Simulation summary

Formula; Symmetry; Case; Functional; Remark; Result
FeCu2Al4; R-3m; (0001) surface, 6.6 Å film; r2SCAN; -; work function 4.58 eV
hexagonal Mn3Cu4Ge2; P-62m; -; PBEsol; -; E_form 0.03 eV/atom
trigonal RbCrSe2; P-3m1; (11-20) facet, d_slab = 7.6 Å; LDA; -; total magnetic moment per atom 0.75 μB/atom
SrRh2B2N; I4/mmm; Ca substituting for Sr, 1 in 5; r2SCAN; -; energy of substitution -0.17 eV
orthorhombic strontium selenite; Pnma; selenium-site sulfur, 1 of 8 replaced; r2SCAN; -; energy of substitution -1.52 eV
hexagonal Ca3Ag3As2P; P-62m; -; PBEsol; -; E_form -0.81 eV/atom
monoclinic Ge10Si5C; Pm; neutral vacant germanium site (site 6 of 10), 64-atom host supercell; LDA; -; density of states within about 0.4 eV of the Fermi energy 0.141 states/eV per atom
Sn3Ge2; C2; -; mBEEF; -; density of states within about 0.4 eV of the Fermi energy 0.084 states/eV per atom
copper monoiodide; -; two-dimensional crystal; r2SCAN; -; CBM depth below vacuum 2.33 eV
ZrMo3S7Te; P3m1; neutral Mo vacancy (site 3 of 3), 36-atom cell, from the pure elements; vdW-DF2; doubtful: it includes the strain energy of another functional's geometry; E_form 5.34 eV
cubic Mn2RuSn; F-43m; -; r2SCAN; doubtful: the run may have ended in a false, metastable or unconverged electronic or spin state; lattice parameter a 6.309 Å
orthorhombic Nb3GaC; Cmcm; -; PET-OMat-S (machine-learned potential); -; incompressibility 181 GPa
PbSnSe2; Cmmm; -; r²SCAN+rVV10; -; E_form -0.55 eV/atom
monoclinic CsCdInP2; C2/m; (100) facet, d_slab = 20.5 Å; HSE06; -; calculated band gap 1.33 eV
monoclinic Rb4RhO4; C2/m; -; MACE-MPA-0 (machine-learned potential); -; "shear modulus (VRH average) 13.01 GPa; isotropic Young's modulus in the Voigt–Reuss–Hill (VRH) scheme 33.57 GPa; ω_max(Γ) of the simulation cell 605.9 cm⁻¹; Poisson's ratio (Voigt–Reuss–Hill average) 0.291; polycrystalline longitudinal sound velocity 3.242 km s⁻¹; transverse acoustic velocity vT in polycrystalline form 1.761 km s⁻¹"
tetragonal K2CdGeO4; I-4; (100) facet, d_slab = 8.8 Å; HSE06; -; calculated band gap 3.48 eV